DFT results

amorphous In-Ga oxide (In:Ga = 1:2), O atom (neighbours Ga at 1.84 Å (which has 4 O), Ga at 1.91 Å (4 O), Ga at 1.94 Å (3 O); 2.43 Å from the defect) at an O vacancy (charge 0; the missing O was bonded to 2 In and 1 Ga; nearest metals Ga at 1.4 Å, In at 2.1 Å, In at 2.5 Å, Ga at 2.9 Å and Ga at 3.3 Å), 1 eV broadening, energy scale calibrated to ZnO's measured peak / r²SCAN with half a core hole (remark: not checked against measurements; a learned potential made the glass) / peak photoabsorption cross section in the single-peaked O K-edge spectrum 1.31 Mb
low-density amorphous structure of InGaZnO4 at 5.53 grams per cubic centimetre, O atom (neighbours Zn at 1.93 Å (which has 5 O), Zn at 1.95 Å (5 O), Ga at 1.98 Å (5 O), Zn at 2.36 Å (5 O)), sample 5, generated by quenching, no defect introduced, smeared by 1 eV, energy axis anchored to the peak position measured for ZnO / r²SCAN with a full core hole (remark: not checked against measurements; a learned potential made the glass) / cross section at the 1st of 3 maxima in the O K-edge NEXAFS spectrum 1.05 Mb / O K-edge XANES peak height (absolute cross section, 2nd of 3 peaks) 0.66 Mb / O K-edge XAS peak height (absolute cross section, 3rd of 3 peaks) 0.74 Mb